[DFT-PBEsol] monoclinic Pb3HgTe4 in C2/m: formation energy from the elements = -0.26 eV atom⁻¹
[r²SCAN+D3(BJ)-ATM] tetragonal Ca4Bi2O in I4/mmm, +1.5% shear strain between [100] and [001]: energy relative to the unstrained structure = 0.522 meV atom⁻¹, τ_shear = 0.428 GPa
[DFT-HSE06] monoclinic VBiO5 in C2/c, -0.75% biaxial strain in the (001) plane: calculated band gap = 2.24 eV
[DFT-r2SCAN] trigonal AlAgSeS in P3m1: volume = 19.9 A^3/atom
[PET-MAD-S 1.6 (machine-learned potential)] triclinic NbMoW10 in P-1: lowest optical-branch frequency at the BZ center (negative for an imaginary mode) = 121.4 cm-1
[PET-OMat-S (machine-learned potential)] orthorhombic HfTi2V6Mn3 in Immm, -3.6% biaxial strain in the (001) plane, other dimensions held (remark: without LO-TO splitting): highest optical phonon frequency at Γ = 330 cm-1
[SevenNet-l3i5 (machine-learned potential)] tetragonal HgZrPd in P4/nmm: lowest optical-branch frequency at the BZ center (negative for an imaginary mode) = 46.73 cm-1
[DFT-HSE06] trigonal Sn5PbTe6 in P-31m: calculated band gap = 0.00 eV